a (111) superlattice of perovskite SrTiO3 and SrSnO3, 3 and 1 cation planes in turn, stress-free, space group C2/m, pseudocubic axes a ≤ b ≤ c, single domain at 0 K and fixed strain / DFT (LDA) (remark: the same calculation in r2SCAN+rVV10 missed its lab check; its symmetry isn't settled; omits the quantum motion that keeps real SrTiO3 non-polar) / ε$_r$ (E ⊥ layers, between ±1 MV/cm) 49.4 / dielectric polarisation induced along the layer normal by a 1 MV cm⁻¹ field 4.29 μC/cm² / stored energy density U at 1 MV/cm along the stacking direction 2.13 J/cm³
sapphire (aluminum oxide), $\mathrm{C_{O}}$-$\mathrm{H_{i}}$, charge 0, spin 1/2, about C1 symmetry, nucleus: Al with 5 O at 1.83 to 2.04 Å and 1 C at 2.08 Å, 2.08 Å from the atom with the most spin / r2SCAN on HSE06 geometries (remark: the isotropic part lacks core polarization) / a$_{iso}$(²⁷Al) 70.2 MHz / axial hyperfine coupling constant b of ²⁷Al with A∥ = a + 2b 10.1 MHz
low-density amorphous InGaZnO$_4$ (4.75 g/cm³), O atom (bonded to 2 Ga and 1 Zn; 3.32 Å from the defect) at an O vacancy holding two H (charge 0; as two H on metals; the missing O was bonded to 2 In and 1 Zn; nearest metals In at 2.1 Å, In at 2.5 Å, Zn at 2.5 Å, Zn at 2.6 Å and Zn at 3.7 Å) / DFT-r2SCAN (remark: not checked against measurements; a learned potential made the glass; with the core hole its sign may differ) / initial-state O 1s core-level shift (CLS) from the mean O binding energy in the defect-free film 0.43 eV / initial-state O 1s core-level shift (CLS) from the same atom's binding energy in the pristine structure -0.10 eV
(110)-oriented GaAs whose outermost Ga atoms each carry one OH and whose outermost As atoms each carry one H, Cl atom (in ClMoO2; bonded to Mo) of the adsorbed product of the step O-H* + MoO2Cl2 → O-MoO2Cl* + HCl, coverage 0.74 per nm² / PBEsol ΔSCF on r2SCAN+rVV10 geometries (remark: not checked against measurements; the surface is metastable, as it has a lower form; the product may have lower forms; less sure, as electrons probably drifted into a level that the hole pulls down) / Cl 2p3/2 BE shift (reference: Cl attached to Mo in MoO$_2$Cl$_2$ vapor) -2.10 eV
the gas-phase reaction HF + cyclo[OSiH2OSiH2OSiH2] → HOSiH2OSiH2OSiH2F, second reactant: a molecular model of a siloxane ring of three Si; surface modeled: silica / transition-state theory with Eckart tunneling on PW6B95-D3(BJ)//ωB97X-D3(BJ) (remark: not checked against measurements) / log10 k$_{HPL}$ at 100 °C (k in cm³/molecule/s) -21.8 / log10 k$_{HPL}$ at 200 °C (k in cm³/molecule/s) -19.8 / log10 k$_{HPL}$ at 300 °C (k in cm³/molecule/s) -18.4 / log10 k$_{HPL}$ at 400 °C (k in cm³/molecule/s) -17.5
hydroxylated (101) face of α-cristobalite SiO$_2$ with 4.9 OH nm⁻² present as single silanols, loss peak (mostly the O-H stretch of weakly hydrogen-bonded OH bonded to Si) in the infrared difference spectrum (after less before, reacting groups only, field normal to the surface, 20 cm-1 line width) of the step O-H* + Si(nPr)Cl3 → O-Si(nPr)Cl2* + HCl, 1.6 nm² cell / r2SCAN+rVV10 (remark: such values missed their lab check in r2SCAN+rVV10; the product may have lower forms) / harmonic frequency 3697 cm^-1
amorphous In-Ga-Zn-O (In:Ga:Zn = 4:2:3), O atom (bonded to 3 In and 1 Zn; 2.83 Å from the defect) at interstitial H (charge -1; as a hydroxyl; nearest metals Zn at 2.4 Å, In at 2.6 Å, In at 2.6 Å, In at 3.0 Å and In at 3.0 Å) / HSE06 on r2SCAN geometries (remark: such values missed their lab check; a learned potential made the glass; it may ionize in a larger cell; metals trap two of the electrons, and in HSE06 such forms are almost never as stable as charge +1; includes a lasting rearrangement of the glass) / ¹⁷O C_Q -4.87 MHz
wurtzite GaN alloyed with La at 8.33% of the cation sites, stress-free, one quasi-random Ga44La4N48 cell, uniform polarization reversal through the layered hexagonal structure / HSE06 on r2SCAN+rVV10 geometries / computed band gap E$_g$ (at the transition state) 2.45 eV
tetragonal magnesium fluoride, $\mathrm{Al_{i}}$ defect / DD-RSH-CAM (remark: a lower state may be missing; the host's gap may be too wide; this method missed its lab check) / (+3/+1) charge transition level above the VBM 9.89 eV / (+3/+1) charge transition level below the CBM 4.31 eV
anatase TiO2 (I41/amd), Ni on Ti's site / r2SCAN with HSE06 band edges (remark: this method missed its lab check on levels) / ZPL for capture of a valence-band hole (initial charge state -2) 1.93 eV / Franck–Condon relaxation energy on hole trapping by the -2 charge state 0.86 eV / average vibrational quantum for hole capture by a center of charge -2 69 meV / S (Huang–Rhys, lower bound) for h⁺ capture at q = -2 12.5 / classical hole capture barrier (q = -2) 0.33 eV / free-to-bound emission linewidth at 300 K (hole capture in charge state -2) 0.62 eV
Hf1 Pt1 Si1 (No. 62), r2SCAN structure, axes b < a < c / DFT-HSE06 (remark: its Fermi surface is small, so slight doping could change this greatly) / ballistic conductance per unit area across the (111) plane 0.0493 ×10¹⁵ S/m²
β-Si$_3$N$_4$(0001) surface with OH and NH densities of 6.0 and 6.0 nm⁻², respectively, methoxo(methyl)bis(methylcyclopentadienyl)hafnium adsorbed, 1.50 nm² cell / transition-state theory on rev-vdW-DF2//r2SCAN+rVV10 (remark: not checked against measurements; the slab has a lower form) / Arrhenius activation energy of molecular desorption at 250 °C 0.87 eV / log10 of the molecular desorption rate constant in s⁻¹ at 150 °C 9.3 / log10 of the molecular desorption rate constant in s⁻¹ at 250 °C 11.3 / log10 of the molecular desorption rate constant in s⁻¹ at 350 °C 12.6
amorphous In-Ga-Zn-O (In:Ga:Zn = 2:1:1), In atom (bonded to 5 O; 3.94 Å from the defect) at an O vacancy (charge +2; the missing O was bonded to 1 In, 1 Ga and 2 Zn; nearest metals Zn at 1.9 Å, In at 2.4 Å, Zn at 2.8 Å, Ga at 2.8 Å and Ga at 3.6 Å) / LAK on r2SCAN geometries (remark: such values missed their lab check, which had only other elements; a learned potential made the glass; includes a lasting rearrangement of the glass) / C_Q(¹¹⁵In) 245 MHz
C (Fd-3m), vacancy of C next to a vacancy of C, charge +1, spin 1/2, about Cs symmetry, nucleus: C with 3 C at 1.49 to 1.51 Å, 2.64 Å from the atom with the most spin / DFT-HSE06 (remark: may be spin-contaminated) / ¹³C isotropic hyperfine parameter a$_{iso}$ -101 MHz / axial component b of the carbon-13 hyperfine tensor (A∥ = a + 2b) -33.9 MHz / Voronoi spin population of the atom -0.339 electrons / N$_s$↑ − N$_s$↓ in the atom's PAW sphere -0.021 electrons / atomic p spin population ρ$_p$ (PAW sphere) -0.194 electrons
diamond cubic Si (Fd-3m), interstitial F next to interstitial F, charge 0, C2h symmetry, atom: the other of the defect's two F, with 2 Si as neighbours / DFT-r2SCAN (remark: further local modes may be missing) / on-site force constant along the stiffest axis (all other atoms fixed) 15.4 eV/Å² / on-site force constant along the intermediate principal axis (all other atoms fixed) 9.83 eV/Å² / on-site force constant along the softest direction (all other atoms fixed) 1.52 eV/Å²
B1-phase GaN with Zn occupying 4.17% and Hf occupying 4.17% of cation sites, stress-free, one quasi-random Ga44Zn2Hf2N48 cell / r2SCAN+rVV10 / cell volume per cation 18.98 Å3
a free-standing (111) film of 5 cation layers cut from polar orthorhombic (Pca21) HfO2, polar axis c, with 3 H2O taken up on each face per 45 Å² cell / r2SCAN on r2SCAN+rVV10 geometries (remark: not checked against measurements) / bulk energy of the parent phase with respect to monoclinic P21/c bulk 61.7 meV per cation
wurtzite GaN co-doped with Zn (4.17% of cation sites) and Si (4.17% of cation sites), stress-free, one quasi-random Ga44Zn2Si2N48 cell, uniform polarization reversal through the layered hexagonal structure / DFT-r2SCAN (remark: not checked against measurements) / ferroelectric switching energy barrier 492.1 meV per formula unit / energy difference between the reversed and initial states at fixed dopant positions 0.2 meV per formula unit / ferroelectric polarization P$_s$ along c, half of the total reversal 2P_s 134.3 μC/cm²
gaseous WO2I / PBE0-D3(BJ) / center-to-ligand W-I distance 2.611 angstrom / center-to-ligand W-O distance 1.692 angstrom / central-atom W partial charge, IAO scheme 1.40 e / q(W) from Bader analysis, central atom 2.18 e
Nb3 Te4 (No. 176), r2SCAN structure / LAK + Boltzmann transport with a constant relaxation time (remark: the same calculation in r2SCAN missed its lab check on Hall coefficients for a constant mean free path; without dispersion, so weakly bound layers or chains may lie too far apart; a component's sign depends on the scattering that is assumed; so anisotropic that a polycrystal's value can lie far from the mean; numerically unsure, as it hardly conducts in one direction) / ordinary Hall effect (OHE) coefficient in a weak a-axis magnetic field at 295 K (negative for electrons) -9.98 ×10⁻¹⁰ m³/C / ordinary weak-field Hall coefficient at 295 K with the field along the c axis (negative for electron-like carriers) 5.91 ×10⁻¹⁰ m³/C / low-field ordinary Hall constant at 295 K, averaged over field directions (positive if hole-like) -4.68 ×10⁻¹⁰ m³/C
the reaction Al(N(CH3)2)(C2H5)* → Al(C2H5)* + N(CH3)2* on Al-terminated Al3Ti(110) / RPBE//rev-vdW-DF2 / intrinsic activation energy of the surface step, from the adsorbed reactant 0.69 eV
a Ge vacancy near the interface of pseudomorphic Si0.75Ge0.25 on Si(001), 0.7 Å into the Si0.75Ge0.25 from interface 1, at a site bonded to 4 Si / DFT-HSE06 (remark: one site in one model; the defect moves or rebonds away from this site; this method missed its lab check) / -1/-2 CTL relative to the Si$_{0.75}$Ge$_{0.25}$ VBM 0.75 eV / trap level (-1/-2) below E$_C$ of Si$_{0.75}$Ge$_{0.25}$ 0.16 eV / (-1/-2) charge transition level above the Si VBM 1.02 eV / (-1/-2) charge transition level below the CBM of Si 0.11 eV
gas-phase reaction Rh(allyl)(cod) + H2 → RhH(cod) + propene, cod: 1,5-cyclooctadiene / ωB97M(2)//PBE0-D3(BJ) (remark: not checked against measurements) / enthalpy of reaction at 298 K 126.3 kJ mol⁻¹
CH$_3$CHCH$_2$ adspecies on the Si termination of tetragonal WSi$_2$(112) / r2SCAN+rVV10//rev-vdW-DF2 (remark: the same calculation in rev-vdW-DF2 missed its lab check on binding energies) / ΔG$_{ads}$ (harmonic approximation, 200 °C, 10 Pa) -0.18 eV / ΔG$_{ads}$ (harmonic approximation, 300 °C, 10 Pa) 0.10 eV / ΔG$_{ads}$ (harmonic approximation, 400 °C, 10 Pa) 0.37 eV
gas-phase dissociative ionization e⁻ + As(vinyl)3 → As(vinyl)2⁺ + C2H3 + 2 e⁻ / ωB97M-V//ωB97X-D3(BJ) (remark: not checked against measurements) / thermochemical threshold at 0 K 10.20 eV
the gas-phase reaction LaEt3 → LaEt2 + Et / ωB97M(2)//PBE0-D3(BJ) (remark: not checked against measurements) / bond dissociation enthalpy (BDE) at 298 K 259.4 kJ mol⁻¹
C at the coincidence interface of Ru(0001) with two sheets of graphene, one solute atom per 0.82 nm², matched at 13:16 surface cells, rotated by 13.9°, graphene strained by -1% and -1% / RPBE+D4 (remark: the same calculation in r2SCAN missed its lab check; an idealized interface, with no sites tried inside the graphene) / change in Griffith work of interfacial separation per solute atom (Rice-Wang, negative if embrittling), solute on the ruthenium fracture surface -1.04 eV
Hf$_{0.5}$Zr$_{0.5}$O$_2$ in the polar orthorhombic Pca2_1 structure with La replacing 3.12% and Sc replacing 3.12% of the cations, charge-balanced by vacancies on 1.56% of the O sites, stress-free, one quasi-random Hf15Zr15LaScO63 cell / r2SCAN+rVV10 (remark: not checked against measurements) / unit-cell parameter a 5.258 angstrom / b-axis lattice parameter 5.046 angstrom / unit-cell edge c 5.086 angstrom
reaction Al(CH3CH(CH2)CH3)2(iPr-amd)* → Al(CH3CH(CH2)CH3)(iPr-amd)* + CH3CH(CH2)CH3* on Al/Ni-terminated NiAl(110), iPr-amd: N,N'-diisopropylacetamidinate / optB88-vdW//rev-vdW-DF2 (remark: this method puts whole depositions too far uphill) / reaction energy relative to isolated adsorbed species, without coadsorbate interactions -0.27 eV
near-interface N vacancy in SiO$_2$/Si$_3$N$_4$, 2.4 Å into the amorphous Si3N4 from interface 2, at a site bonded to 3 Si / TASK (remark: one site in one model; the same calculation in HSE06 missed its lab check) / (+1/0) charge transition level above the VBM of amorphous Si$_3$N$_4$ 1.97 eV / (0/-1) charge transition level above the VBM of amorphous Si$_3$N$_4$ 2.39 eV
gas-phase reaction YCp2(OiPr) → YCp2 + OiPr / PBE0-D3(BJ) / Y-O bond distance to the departing ligand in the reactant complex 2.014 angstrom / total Mayer-Wiberg bond order to the leaving ligand 0.96 / relaxed stretching force constant of the bond being broken 290 N/m / Bader fragment charge of the leaving ligand before dissociation -0.73 e / electronic dissociation energy with fragments kept at their geometries in the reactant 483 kJ mol⁻¹
In-Ga-O in the amorphous phase (In:Ga at. ratio 1:1), O atom (bonded to 2 In and 1 Ga; 3.68 Å from the defect) at an O vacancy holding two H (charge 0; as two H on metals; the missing O was bonded to 2 In and 1 Ga; nearest metals Ga at 1.9 Å, In at 2.1 Å, In at 2.2 Å, Ga at 3.6 Å and In at 3.7 Å) / DFT-r2SCAN (remark: not checked against measurements; a learned potential made the glass; with the core hole its sign may differ) / initial-state O 1s core-level shift (CLS) from the mean O binding energy in the defect-free film -0.26 eV / initial-state O 1s core-level shift (CLS) from the same atom's binding energy in the pristine structure -0.15 eV